Simulation summary

According to r2SCAN, a nanosheet of FeAu2SiS4 has an electron affinity of 4.45 eV.
According to PET-OMat-S (machine-learned potential), Mg3Zn3S5Se in P3m1 has a bulk modulus of 59 GPa.
According to PBEsol, Ga6AlAs6Sb in Cm (-0.8% biaxial strain in the (001) plane) has a computed smallest direct gap of 0.318 eV.
At the PBEsol level, ScIn3N4 in P3m1 (biaxially strained by +0.8% in the (0001) plane) shows an energy relative to the unstrained cell of 1.271 meV/atom and a mean in-plane stress, positive in tension of 1.866 GPa.